Calculated properties

| formula | case | functional | remark | shortest bond length O-Hf [Å] | longest bond length O-Hf [Å] | bond length O-Si (to the adsorbate) [Å] |
|---|---|---|---|---|---|---|
| hydroxylated m-HfO2(-111) with terminal and bridging OH coverages of 2.3 and 2.3 nm⁻² | surface O atom (bonded to 3 Hf, and to Si of the adsorbate; 1.4 Å below the adsorbate-free surface's top heavy atom) beside the adsorbed product of the step O-SiH2(NHtBu)* + H2O → O-SiH2(OH)* + tBuNH2 (earlier: SiH2(NHtBu)2 binds at O-H and loses NHtBu as tBuNH2), adsorbed at a surface density of 0.76 × 10¹⁴ per cm² | r2SCAN+rVV10 | the product may have lower forms | 2.19 | 2.38 | 1.76 |